DFT results

According to DFT (PBE), the (100) facet of Cr3NbC4 (#12) (9.6 Å thick film) has a surface energy σ of 2.35 J/m^2. At the DFT (PBE) level, the (10-10) facet of titanium monosulfide (#194) (5.6 Å thick film) (remark: doubtful: it includes the strain energy of another functional's geometry) shows a surface energy σ of 0.97 J/m^2. According to PBE+D2, the (100) facet of Al6In (#12) (4.7 Å thick film) (remark: doubtful: it includes the strain energy of another functional's geometry) has a surface energy σ of 1.09 J/m^2. At the DFT (PBE) level, the (11-20) facet of AlGa2PAs2 (#156) (6.0 Å thick film) shows a surface energy σ of 0.69 J/m^2. At the PET-OMAD-S (machine-learned potential) level, the (110) facet of SnSeS (#74) (10.6 Å thick film) shows a surface energy σ of 0.33 J/m^2. According to TPSS, the (10-11) facet of trigonal tellurium (#152) (5.3 Å thick film) (remark: doubtful: it includes the strain energy of another functional's geometry) has a surface energy σ of 0.44 J/m^2. At the CHGNet 0.3.0 (machine-learned potential) level, the (110) facet of anatase hafnium oxide (#141) (5.6 Å thick film) shows a surface energy σ of 1.37 J/m^2. At the EAM (force field) level, the (10-10) facet of hexagonal close-packed aluminum (7.4 Å thick film) shows a surface energy σ of 0.65 J/m^2. In the lab, Al (Fm-3m) shows a mean surface energy of 1.14 J/m² (at 23-32% of melting temperature, possibly oxidized surface, void annealing). According to rVV10, the (110) facet of rocksalt lead selenide (#225) (11.0 Å thick film) (remark: doubtful: it includes the strain energy of another functional's geometry) has a surface energy σ of 0.64 J/m^2. At the WC level, the (110) facet of CrMo2 (#139) (8.7 Å thick film) (remark: doubtful: it includes the strain energy of another functional's geometry) shows a surface energy σ of 3.06 J/m^2. At the DFT (PBE) level, the (111) facet of gamma′-GaNi3 (8.3 Å thick film) shows a surface energy σ of 1.58 J/m^2. At the PET-OMat-S (machine-learned potential) level, the (100) facet of Cr2AsSb (#31) (3.6 Å thick film) shows a surface energy σ of 0.61 J/m^2.